According to DFT-HSE06, Al1 Ca1 Ga2 Mg1 [I-4m2] has a calculated VBM–CBM gap of 0.00 eV.